{"formula": "rubidium auride", "sg": "Pm-3m, #221", "case": "same cell size and shape as CsAu", "xc": "DFT (PBE)", "hole mass (harmonic mean over directions) [m_e]": 0.288}
{"formula": "ScIn2GaO6", "sg": "R3", "case": "-1% uniaxial strain along [1-100]", "xc": "DFT (PBE)", "remark": "doubtful", "hole mass (harmonic mean over directions) [m_e]": 1.927}
{"formula": "SSe5", "sg": "P1, #1", "case": "uniaxial [001] strain of +2%, laterally clamped", "xc": "GLLB-SC", "remark": "doubtful", "hole mass (harmonic mean over directions) [m_e]": 0.512}
{"formula": "O5WZr", "sg": "I4mm, #107", "xc": "DFT (LDA)", "remark": "doubtful", "hole mass (harmonic mean over directions) [m_e]": 1.497}
{"formula": "As2Rb2Sn", "sg": "Ibam, #72", "xc": "SCAN", "hole mass (harmonic mean over directions) [m_e]": 1.173}
{"formula": "barium metasilicate", "sg": "Amm2, #38", "xc": "RPBE", "hole mass (harmonic mean over directions) [m_e]": 1.931}
{"formula": "Cl3CsIRb3", "sg": "Pm-3m, #221", "case": "+2% strain applied along the [110] axis", "xc": "DFT (LDA)", "hole mass (harmonic mean over directions) [m_e]": 1.069, "energy relative to the unstrained cell [meV/atom]": 0.658, "uniaxial stress, positive in tension [GPa]": 0.280}
{"formula": "O6SnSr2Zr", "sg": "I4/m, #87", "case": "(001) in-plane biaxial strain of -0.75%", "xc": "DFT (PBEsol)", "remark": "doubtful", "hole mass (harmonic mean over directions) [m_e]": 2.519}
{"formula": "high quartz (silica)", "case": "uniaxial [1-100] strain of -3.6%, laterally clamped", "xc": "DFT (PBEsol)", "remark": "doubtful", "hole mass (harmonic mean over directions) [m_e]": 2.485}
{"formula": "HfO4Sn", "sg": "P21212, #18", "xc": "LAK", "remark": "doubtful", "hole mass (harmonic mean over directions) [m_e]": 2.428}
{"formula": "NbReS4", "case": "atomically thin sheet", "xc": "DFT (PBEsol)", "hole mass (harmonic mean over directions) [m_e]": 1.990}
{"formula": "diopside (calcium magnesium metasilicate)", "sg": "C2/c, #15", "case": "(001) in-plane biaxial strain of -2%", "xc": "DFT (PBEsol)", "remark": "doubtful", "hole mass (harmonic mean over directions) [m_e]": 3.178}
{"formula": "Cs2GeI6Pb", "sg": "P4/mmm, #123", "xc": "DFT (LDA)", "hole mass (harmonic mean over directions) [m_e]": 0.105}
{"formula": "matlockite (ClFPb)", "case": "pressure: 2 GPa", "xc": "revPBE", "remark": "doubtful", "hole mass (harmonic mean over directions) [m_e]": 0.913}
{"formula": "O10SbTa3", "sg": "Pm, #6", "case": "-0.8% strain applied along the [100] axis", "xc": "DFT (PBEsol)", "remark": "doubtful", "hole mass (harmonic mean over directions) [m_e]": 4.249}
{"formula": "Mg2SnSiN4", "sg": "I-4", "case": "-3% biaxial strain in the (001) plane", "xc": "DFT (PBEsol)", "hole mass (harmonic mean over directions) [m_e]": 1.311, "energy relative to the unstrained cell [meV/atom]": 11.35, "mean in-plane stress, positive in tension [GPa]": -5.133}
{"formula": "BiGeS4Sb", "sg": "R3m, #160", "case": "(0001) in-plane biaxial strain of +1%", "xc": "DFT (LDA)", "hole mass (harmonic mean over directions) [m_e]": 0.314, "energy relative to the unstrained cell [meV/atom]": 1.495, "mean in-plane stress, positive in tension [GPa]": 1.064}
{"formula": "ordered Si0.5Ge0.5", "sg": "Imm2, #44", "xc": "PW91", "hole mass (harmonic mean over directions) [m_e]": 0.147}
{"formula": "Ga4SSeTe2", "sg": "P3m1, #156", "xc": "PBE+D3(BJ)", "hole mass (harmonic mean over directions) [m_e]": 0.285}
{"formula": "CdMg3STe3", "sg": "Pmm2, #25", "xc": "DFT (PBEsol)", "hole mass (harmonic mean over directions) [m_e]": 0.535}
{"formula": "cubic double perovskite O6Pb2SbSc", "xc": "r2SCAN+rVV10", "remark": "doubtful", "hole mass (harmonic mean over directions) [m_e]": 0.886}
{"formula": "CdMgSe4Zn2", "sg": "P3m1, #156", "xc": "revPBE+D3(BJ)", "hole mass (harmonic mean over directions) [m_e]": 0.424}
{"formula": "half-Heusler TaFeSb", "sg": "F-43m", "xc": "DFT (r2SCAN)", "hole mass (harmonic mean over directions) [m_e]": 0.922, "shear modulus (Hill average) [GPa]": 98.09, "Young's modulus (Hill average) [GPa]": 251.1, "elastic constant C11 [GPa]": 358.9, "elastic constant C12 [GPa]": 105.8}
{"formula": "ordered Zr0.5Ti0.5O2", "sg": "P-4m2, #115", "case": "pressure: 2.5 GPa", "xc": "rSCAN", "remark": "doubtful", "hole mass (harmonic mean over directions) [m_e]": 1.203}